Simulation summary

Y2Ag2In3 (space group C2/m) by r²SCAN+rVV10 -> N(E) within ~0.2 eV of EF 0.399 states/eV per atom
iridium monosilicide (IrSi) (space group P21/c), ε_biax = +2.4% in the (001) plane by DFT-PBEsol -> N(E) within ~0.2 eV of EF 0.085 states/eV per atom, strain-induced change in total energy 18.28 meV/atom, average in-plane stress (tensile positive) 8.673 GPa